Computed values

* AgO4ScSn (I-4): r²SCAN E_f -1.9 eV per atom
* rucklidgeite (PbBi2Te4) (R-3m): rVV10 E_f -0.3 eV per atom [lab value: formation enthalpy -150 kJ/mol]
* Sn3GeS8 (P1): GGA-PBEsol E_f -0.3 eV per atom
* Mg5Pd (P4/mmm): r²SCAN E_f -0.2 eV per atom
* MgBiSbF8 (Cm): TM (remark: doubtful: it includes the strain energy of another functional's geometry) E_f -2.8 eV per atom
* AsBiK4Na2 (P-6m2): GGA-PBEsol E_f -0.4 eV per atom
* ordered Sc0.5Al0.5N (R3m): GGA-PBEsol E_f -1.5 eV per atom
* Al4CdSb4Te (R3m): PET-OMAD-S (machine-learned potential) E_f -0.2 eV per atom
* BaSrIr4Ge4 (Cmmm): MACE-MPA-0 (machine-learned potential) E_f -0.6 eV per atom
* BiSbSn2Te5 (R3m): HSE (remark: doubtful: it includes the strain energy of another functional's geometry) E_f -0.2 eV per atom
* ordered Sc0.25In0.25Al0.5N (P2/m): r²SCAN E_f -1.2 eV per atom
* ordered Sn0.5Si0.125Ge0.375 (Cm): r²SCAN E_f 0.1 eV per atom
* LiGaSe2 (I-42d): SOGGA (remark: doubtful: it includes the strain energy of another functional's geometry) E_f -0.8 eV per atom
* Au2In5Sn3 (P1): HSE E_f -0.1 eV per atom
* HfRuSc4 (P4/mmm): PET-MAD-S 1.6 (machine-learned potential) E_f -0.2 eV per atom
* AsBBaPt2 (I4mm): GGA-PBEsol E_f -0.5 eV per atom